Relaxed structures from a DFT study of Sc at the Σ9 (221)[1-10] symmetric tilt grain boundary in bcc Mo

They can include metastable forms and reference structures, such as a clean host or a free molecule. Learned potentials proposed many of the starting structures, and made any amorphous part.

A periodic cell (Mo143Sc), relaxed in r2SCAN with the first 21 atoms held:
144
Lattice="6.6838 6.6838 0 -6.6838 6.6838 0 0 0 25.7116" pbc="T T T"
Mo -2.228 5.874 0.525
Mo 2.228 5.874 0.525
Mo 0 12.558 0.525
Mo 0 4.36 0.55
Mo -2.228 11.044 0.55
Mo 2.228 11.044 0.55
Mo -2.228 2.847 0.97
Mo 2.228 2.847 0.97
Mo 0 9.531 0.97
Mo 0 1.44 1.784
Mo -2.228 8.124 1.784
Mo 2.228 8.124 1.784
Mo -2.228 5.255 23.908
Mo 2.228 5.255 23.908
Mo 0 11.939 23.908
Mo -4.456 6.87 24.622
Mo 0 6.87 24.622
Mo 4.456 6.87 24.622
Mo 0 1.664 24.924
Mo -2.228 8.348 24.924
Mo 2.228 8.348 24.924
Mo -4.455 6.604 2.278
Mo 0.001 6.604 2.276
Mo 4.456 6.604 2.276
Mo -2.228 5.038 2.835
Mo 2.228 5.038 2.835
Mo 0.002 11.722 2.834
Mo -2.226 10.275 3.249
Mo 0 3.591 3.25
Mo 2.228 10.273 3.253
Mo -4.455 8.791 3.803
Mo -0.001 8.79 3.799
Mo 4.459 8.79 3.799
Mo -0.001 0.636 4.366
Mo -2.227 7.32 4.365
Mo 2.227 7.317 4.363
Mo -4.456 5.817 4.87
Mo -0.001 5.814 4.871
Mo 4.457 5.814 4.871
Mo -2.228 4.323 5.386
Mo 2.228 4.319 5.386
Mo -0.001 11.007 5.386
Mo -0.001 2.835 5.916
Mo -2.226 9.519 5.916
Mo 2.229 9.525 5.9
Mo -4.456 8.036 6.44
Mo 0.002 8.037 6.439
Mo 4.454 8.037 6.439
Mo -2.229 6.539 6.969
Mo 2.229 6.537 6.969
Mo 0.003 13.223 6.968
Mo -4.454 5.053 7.495
Mo -0.001 5.056 7.489
Mo 4.459 5.056 7.49
Mo -2.23 3.559 8.015
Mo 2.229 3.562 8.012
Mo 0.004 10.243 8.015
Mo 0 2.087 8.533
Mo -2.227 8.772 8.534
Mo 2.229 8.767 8.531
Mo -4.455 7.265 9.073
Mo -0.015 7.26 9.063
Mo 4.474 7.259 9.063
Mo -2.231 5.793 9.587
Mo 2.229 5.783 9.577
Mo 0.004 12.476 9.587
Mo -0.014 4.305 10.141
Mo -2.212 10.989 10.141
Mo 2.229 11.001 10.167
Mo 2.229 2.834 10.632
Mo -2.233 2.824 10.65
Mo 0.006 9.508 10.651
Mo 2.23 8.061 10.919
Mo 0.008 1.403 11.045
Mo -2.231 8.087 11.045
Mo -0.017 6.443 11.765
Mo 4.476 6.443 11.765
Mo -4.455 6.483 11.774
Mo -2.226 5.016 12.071
Mo 2.228 4.98 12.062
Mo 0.001 11.7 12.071
Sc 2.229 7.522 13.33
Mo -0.004 0.817 13.386
Mo 2.228 2.311 13.409
Mo -2.166 2.391 13.435
Mo -2.223 7.5 13.386
Mo -0.062 9.074 13.436
Mo -0.036 3.849 13.82
Mo -2.193 10.532 13.819
Mo 2.227 10.561 13.829
Mo 2.227 5.241 14.652
Mo -2.244 5.274 14.657
Mo 0.012 11.958 14.657
Mo 0.001 6.756 15.145
Mo 4.454 6.756 15.146
Mo -4.457 6.774 15.154
Mo 0.009 1.646 15.707
Mo -2.241 8.33 15.707
Mo 2.226 8.335 15.733
Mo -2.226 3.096 16.108
Mo 2.227 3.11 16.097
Mo -0.004 9.779 16.107
Mo -4.457 4.581 16.677
Mo -0.013 4.574 16.677
Mo 4.466 4.574 16.677
Mo -2.226 6.046 17.236
Mo 2.226 6.044 17.23
Mo -0.006 12.73 17.236
Mo -4.457 7.539 17.748
Mo -0.008 7.543 17.744
Mo 4.461 7.543 17.745
Mo 0.004 2.356 18.249
Mo -2.235 9.041 18.249
Mo 2.226 9.03 18.233
Mo -2.231 3.834 18.784
Mo 2.227 3.838 18.779
Mo 0 10.518 18.784
Mo -4.458 5.313 19.303
Mo -0.001 5.319 19.306
Mo 4.453 5.319 19.305
Mo -0.002 0.125 19.844
Mo -2.228 6.809 19.844
Mo 2.227 6.808 19.837
Mo -4.456 8.291 20.362
Mo 0.002 8.293 20.354
Mo 4.453 8.293 20.354
Mo -0.002 3.101 20.879
Mo -2.229 9.785 20.879
Mo 2.227 9.786 20.888
Mo -2.229 4.577 21.392
Mo 2.226 4.576 21.392
Mo -0.001 11.261 21.391
Mo -4.457 6.077 21.943
Mo 0 6.075 21.943
Mo 4.454 6.075 21.943
Mo 2.227 7.551 22.45
Mo -0.003 0.868 22.451
Mo -2.227 7.551 22.45
Mo -2.228 2.345 23.025
Mo 2.227 2.347 23.018
Mo -0.002 9.03 23.025
Mo -0.001 3.832 23.498
Mo -2.23 10.515 23.497
Mo 2.227 10.514 23.496

A slab (Mo143Sc), relaxed in r2SCAN with the first 21 atoms held:
144
Lattice="6.6838 6.6838 0 -6.6838 6.6838 0 0 0 37.46" pbc="T T F"
Mo -2.228 5.254 17.166
Mo 2.228 5.254 17.166
Mo 0 11.938 17.166
Mo -4.456 6.879 17.912
Mo 0 6.879 17.912
Mo 4.456 6.879 17.912
Mo 0 1.674 18.195
Mo -2.228 8.359 18.195
Mo 2.228 8.358 18.195
Mo 0 4.345 19.529
Mo -2.228 5.859 19.489
Mo 2.228 5.86 19.489
Mo -2.228 11.029 19.529
Mo 2.228 11.029 19.529
Mo 0 12.543 19.489
Mo -2.228 2.831 19.951
Mo 2.228 2.831 19.951
Mo 0 9.515 19.951
Mo 0 1.417 20.765
Mo -2.228 8.102 20.765
Mo 2.228 8.101 20.765
Mo 0 0.928 6.494
Mo -2.228 7.612 6.494
Mo 2.228 7.612 6.494
Mo -2.228 2.349 6.951
Mo 2.228 2.349 6.951
Mo 0 9.033 6.951
Mo 0 3.864 7.423
Mo -2.228 10.548 7.423
Mo 2.228 10.548 7.423
Mo -2.228 5.33 7.858
Mo 2.228 5.33 7.858
Mo 0 12.014 7.858
Mo -4.456 6.791 8.299
Mo 0 6.791 8.299
Mo 4.456 6.791 8.299
Mo 0 1.588 8.868
Mo -2.228 8.271 8.868
Mo 2.228 8.271 8.868
Mo -2.228 3.065 9.406
Mo 2.228 3.065 9.406
Mo 0 9.749 9.406
Mo -4.456 4.556 9.911
Mo 0 4.556 9.911
Mo 4.456 4.556 9.911
Mo -2.228 6.049 10.45
Mo 2.228 6.049 10.45
Mo 0 12.733 10.45
Mo -4.456 7.538 10.977
Mo 0 7.538 10.977
Mo 4.456 7.538 10.977
Mo 0 2.344 11.538
Mo -2.228 9.028 11.538
Mo 2.228 9.027 11.538
Mo -2.228 3.832 12.051
Mo 2.228 3.833 12.051
Mo 0 10.516 12.051
Mo -4.456 5.325 12.559
Mo 0 5.325 12.559
Mo 4.456 5.326 12.559
Mo 0 0.123 13.098
Mo -2.228 6.806 13.098
Mo 2.228 6.806 13.098
Mo -4.456 8.284 13.627
Mo 0 8.284 13.627
Mo 4.456 8.284 13.627
Mo 0 3.094 14.129
Mo -2.228 9.778 14.129
Mo 2.228 9.778 14.129
Mo -2.228 4.568 14.644
Mo 2.228 4.568 14.644
Mo 0 11.252 14.644
Mo -4.456 6.059 15.197
Mo 0 6.059 15.197
Mo 4.456 6.059 15.197
Mo 0 0.858 15.712
Mo -2.228 7.542 15.711
Mo 2.228 7.542 15.711
Mo -2.228 2.339 16.264
Mo 2.228 2.339 16.264
Mo 0 9.022 16.264
Mo 0 3.827 16.748
Mo -2.228 10.511 16.748
Mo 2.228 10.511 16.748
Mo -4.453 6.59 21.26
Mo 0 6.592 21.265
Mo 4.454 6.59 21.26
Mo -2.232 5.025 21.814
Mo 2.232 5.026 21.814
Mo 0 11.71 21.815
Mo 0 3.578 22.226
Mo -2.225 10.259 22.228
Mo 2.225 10.258 22.228
Mo -4.458 8.778 22.797
Mo 0 8.776 22.795
Mo 4.459 8.778 22.797
Mo 0 0.63 23.336
Mo -2.228 7.312 23.347
Mo 2.228 7.312 23.347
Mo 0 5.803 23.842
Mo -4.462 5.811 23.857
Mo 4.462 5.811 23.857
Mo -2.23 4.322 24.358
Mo 2.23 4.322 24.358
Mo 0 11.01 24.37
Mo 0 2.833 24.911
Mo -2.23 9.53 24.894
Mo 2.231 9.53 24.894
Mo -4.461 8.035 25.412
Mo 0 8.046 25.416
Mo 4.462 8.035 25.412
Mo -2.223 6.548 25.929
Mo 2.224 6.549 25.929
Mo 0 13.225 25.974
Mo -4.45 5.053 26.488
Mo 0 5.052 26.475
Mo 4.451 5.053 26.488
Mo -2.23 3.565 27.015
Mo 2.23 3.566 27.015
Mo 0 10.252 27
Mo -2.249 8.76 27.535
Mo 2.25 8.76 27.535
Mo 0 2.085 27.554
Mo -4.449 7.271 28.059
Mo 0 7.272 28.057
Mo 4.45 7.271 28.059
Mo -2.22 5.789 28.583
Mo 2.22 5.789 28.583
Mo 0 12.483 28.608
Mo 0 4.299 29.149
Mo -2.191 11.009 29.173
Mo 2.192 11.009 29.173
Mo 0 9.48 29.542
Mo -2.225 2.87 29.604
Mo 2.225 2.87 29.604
Mo 0 1.304 30.073
Mo -2.252 8.088 30.051
Mo 2.253 8.088 30.051
Mo 0 6.546 30.498
Mo -4.373 6.616 30.502
Mo 4.373 6.617 30.502
Mo -2.242 5.127 30.957
Mo 2.243 5.127 30.957
Sc 0 11.656 31.33

A slab (Mo143Sc), relaxed in r2SCAN with the first 21 atoms held:
144
Lattice="6.6838 6.6838 0 -6.6838 6.6838 0 0 0 37.46" pbc="T T F"
Mo -2.228 5.254 17.166
Mo 2.228 5.254 17.166
Mo 0 11.938 17.166
Mo -4.456 6.879 17.912
Mo 0 6.879 17.912
Mo 4.456 6.879 17.912
Mo 0 1.674 18.195
Mo -2.228 8.359 18.195
Mo 2.228 8.358 18.195
Mo 0 4.345 19.529
Mo -2.228 5.859 19.489
Mo 2.228 5.86 19.489
Mo -2.228 11.029 19.529
Mo 2.228 11.029 19.529
Mo 0 12.543 19.489
Mo -2.228 2.831 19.951
Mo 2.228 2.831 19.951
Mo 0 9.515 19.951
Mo 0 1.417 20.765
Mo -2.228 8.102 20.765
Mo 2.228 8.101 20.765
Mo 0.032 0.892 6.498
Mo -2.26 7.576 6.498
Mo 2.228 7.622 6.503
Mo -2.138 2.273 6.93
Mo -0.09 8.957 6.93
Mo 2.228 2.329 6.965
Sc 2.228 10.639 6.996
Mo 0.008 3.852 7.408
Mo -2.236 10.536 7.408
Mo 2.228 5.308 7.861
Mo -2.143 5.366 7.897
Mo -0.085 12.05 7.897
Mo -0.007 6.781 8.309
Mo 4.462 6.781 8.309
Mo -4.456 6.765 8.362
Mo 0.014 1.59 8.89
Mo -2.242 8.274 8.89
Mo 2.228 8.284 8.852
Mo -2.257 3.07 9.372
Mo 2.228 3.073 9.417
Mo 0.029 9.754 9.372
Mo 0.016 4.547 9.925
Mo 4.44 4.547 9.925
Mo -4.456 4.564 9.917
Mo 2.228 6.058 10.442
Mo -2.218 6.045 10.466
Mo -0.01 12.729 10.466
Mo -4.456 7.543 10.991
Mo -0.001 7.545 10.98
Mo 4.457 7.545 10.98
Mo -0.008 2.347 11.533
Mo -2.22 9.03 11.533
Mo 2.228 9.03 11.531
Mo -2.225 3.831 12.046
Mo -0.003 10.515 12.046
Mo 2.228 3.826 12.063
Mo -4.456 5.318 12.542
Mo 0.009 5.325 12.56
Mo 4.447 5.325 12.56
Mo 0.002 0.12 13.101
Mo -2.23 6.804 13.101
Mo 2.228 6.81 13.094
Mo -4.456 8.28 13.624
Mo 0.001 8.284 13.626
Mo 4.455 8.284 13.626
Mo -0.004 3.093 14.134
Mo -2.224 9.777 14.134
Mo 2.228 9.78 14.124
Mo -2.231 4.569 14.638
Mo 2.228 4.567 14.649
Mo 0.003 11.253 14.638
Mo -4.456 6.063 15.207
Mo 0.001 6.061 15.198
Mo 4.455 6.061 15.198
Mo 0 0.859 15.712
Mo -2.228 7.543 15.712
Mo 2.228 7.543 15.71
Mo -2.229 2.339 16.27
Mo 2.228 2.341 16.271
Mo 0.002 9.023 16.269
Mo -0.003 3.828 16.748
Mo -2.225 10.512 16.748
Mo 2.228 10.512 16.747
Mo -4.455 6.59 21.269
Mo 0 6.59 21.269
Mo 4.456 6.59 21.269
Mo -2.227 5.025 21.813
Mo 2.228 5.025 21.813
Mo 0 11.708 21.813
Mo 0.001 3.573 22.23
Mo -2.227 10.257 22.23
Mo 2.228 10.257 22.231
Mo -4.455 8.777 22.796
Mo 0.001 8.777 22.796
Mo 4.457 8.777 22.796
Mo 0.001 0.628 23.349
Mo -2.227 7.312 23.349
Mo 2.229 7.312 23.349
Mo -4.455 5.809 23.847
Mo 0.001 5.809 23.847
Mo 4.457 5.809 23.847
Mo -2.227 4.324 24.363
Mo 2.229 4.324 24.363
Mo 0.001 11.008 24.363
Mo 0.001 2.847 24.899
Mo -2.227 9.531 24.899
Mo 2.229 9.531 24.899
Mo -4.455 8.04 25.413
Mo 0.001 8.04 25.414
Mo 4.457 8.04 25.413
Mo -2.227 6.548 25.931
Mo 2.229 6.548 25.931
Mo 0.001 13.232 25.931
Mo -4.455 5.059 26.486
Mo 0.001 5.059 26.486
Mo 4.457 5.059 26.486
Mo -2.227 3.568 27.018
Mo 2.229 3.568 27.018
Mo 0.001 10.252 27.018
Mo 0.001 2.079 27.55
Mo -2.227 8.763 27.55
Mo 2.229 8.763 27.55
Mo -4.455 7.269 28.061
Mo 0.001 7.269 28.061
Mo 4.457 7.269 28.061
Mo -2.227 5.792 28.596
Mo 2.229 5.793 28.596
Mo 0.001 12.476 28.596
Mo 0.001 4.311 29.167
Mo -2.227 10.995 29.167
Mo 2.229 10.995 29.167
Mo -2.227 2.853 29.606
Mo 2.229 2.853 29.606
Mo 0.002 9.537 29.606
Mo 0.001 1.386 30.042
Mo -2.226 8.07 30.042
Mo 2.229 8.07 30.042
Mo -4.454 6.559 30.512
Mo 0.002 6.559 30.512
Mo 4.458 6.559 30.512
Mo -2.226 5.132 30.969
Mo 2.23 5.132 30.969
Mo 0.002 11.815 30.969

A slab (Mo143Sc), relaxed in r2SCAN with the first 21 atoms held:
144
Lattice="6.6838 6.6838 0 -6.6838 6.6838 0 0 0 37.46" pbc="T T F"
Mo -2.228 5.254 17.166
Mo 2.228 5.254 17.166
Mo 0 11.938 17.166
Mo -4.456 6.879 17.912
Mo 0 6.879 17.912
Mo 4.456 6.879 17.912
Mo 0 1.674 18.195
Mo -2.228 8.359 18.195
Mo 2.228 8.358 18.195
Mo 0 4.345 19.529
Mo -2.228 5.859 19.489
Mo 2.228 5.86 19.489
Mo -2.228 11.029 19.529
Mo 2.228 11.029 19.529
Mo 0 12.543 19.489
Mo -2.228 2.831 19.951
Mo 2.228 2.831 19.951
Mo 0 9.515 19.951
Mo 0 1.417 20.765
Mo -2.228 8.102 20.765
Mo 2.228 8.101 20.765
Mo 0 0.929 6.494
Mo -2.228 7.613 6.494
Mo 2.228 7.612 6.494
Mo -2.228 2.35 6.952
Mo 2.228 2.35 6.952
Mo 0 9.034 6.952
Mo 0 3.865 7.424
Mo -2.228 10.549 7.424
Mo 2.228 10.548 7.424
Mo -2.228 5.331 7.859
Mo 2.228 5.331 7.859
Mo 0 12.014 7.859
Mo -4.456 6.792 8.299
Mo 0 6.792 8.3
Mo 4.456 6.792 8.3
Mo 0 1.588 8.869
Mo -2.228 8.272 8.869
Mo 2.228 8.272 8.869
Mo -2.228 3.066 9.407
Mo 2.228 3.066 9.407
Mo 0 9.749 9.407
Mo -4.456 4.556 9.911
Mo 0 4.557 9.911
Mo 4.456 4.557 9.911
Mo -2.228 6.049 10.451
Mo 2.228 6.05 10.451
Mo 0 12.733 10.45
Mo -4.456 7.539 10.978
Mo 0 7.539 10.978
Mo 4.456 7.539 10.978
Mo 0 2.344 11.539
Mo -2.228 9.028 11.539
Mo 2.228 9.028 11.539
Mo -2.228 3.833 12.051
Mo 2.228 3.833 12.051
Mo 0 10.517 12.051
Mo -4.456 5.326 12.56
Mo 0 5.326 12.56
Mo 4.456 5.326 12.56
Mo 0 0.123 13.099
Mo -2.228 6.807 13.099
Mo 2.228 6.807 13.099
Mo -4.456 8.284 13.627
Mo 0 8.284 13.628
Mo 4.456 8.284 13.628
Mo 0 3.094 14.13
Mo -2.228 9.778 14.13
Mo 2.228 9.777 14.13
Mo -2.228 4.568 14.646
Mo 2.228 4.568 14.646
Mo 0 11.251 14.646
Mo -4.456 6.059 15.197
Mo 0 6.059 15.197
Mo 4.456 6.059 15.197
Mo 0 0.857 15.712
Mo -2.228 7.541 15.712
Mo 2.228 7.541 15.713
Mo -2.228 2.338 16.265
Mo 2.228 2.338 16.266
Mo 0 9.022 16.265
Mo 0.001 3.828 16.75
Mo -2.228 10.512 16.75
Mo 2.228 10.511 16.75
Mo -4.456 6.589 21.271
Mo -0.002 6.591 21.271
Mo 4.457 6.591 21.271
Mo -2.231 5.024 21.81
Mo 2.228 5.025 21.807
Mo 0.003 11.708 21.81
Mo -0.001 3.575 22.232
Mo -2.227 10.259 22.232
Mo 2.228 10.258 22.234
Mo -4.456 8.778 22.786
Mo 0.001 8.778 22.794
Mo 4.455 8.778 22.794
Mo 2.228 7.311 23.35
Mo 0.003 0.629 23.357
Mo -2.231 7.313 23.357
Mo -0.003 5.806 23.842
Mo 4.459 5.806 23.842
Mo -4.456 5.81 23.854
Mo -2.231 4.325 24.365
Mo 2.228 4.318 24.364
Mo 0.003 11.009 24.365
Mo 0.002 2.84 24.897
Mo -2.23 9.524 24.897
Mo 2.228 9.535 24.902
Mo -4.456 8.032 25.442
Mo 0.004 8.043 25.413
Mo 4.451 8.043 25.413
Mo -2.224 6.542 25.938
Mo 2.228 6.546 25.919
Mo -0.004 13.226 25.938
Mo -4.456 5.067 26.494
Mo -0.007 5.058 26.485
Mo 4.463 5.058 26.485
Mo -2.224 3.57 27.006
Mo 2.228 3.571 26.994
Mo -0.004 10.254 27.006
Mo -0.004 2.069 27.546
Mo -2.224 8.753 27.546
Mo 2.228 8.78 27.547
Mo -4.456 7.288 28.046
Mo 0.005 7.263 28.046
Mo 4.45 7.263 28.046
Mo 2.228 5.801 28.578
Mo -2.262 5.793 28.651
Mo 0.034 12.477 28.651
Mo 0.034 4.303 29.134
Mo -2.262 10.986 29.134
Mo 2.228 10.987 29.18
Mo -2.226 2.832 29.579
Mo 2.228 2.826 29.577
Mo -0.001 9.516 29.579
Mo -0.059 1.416 30.038
Mo -2.169 8.1 30.038
Mo 2.228 8.056 30.054
Mo 0.017 6.554 30.522
Mo 4.438 6.555 30.522
Sc -4.456 6.616 30.871
Mo -1.96 4.99 30.963
Mo 2.228 5.123 30.954
Mo -0.269 11.674 30.963
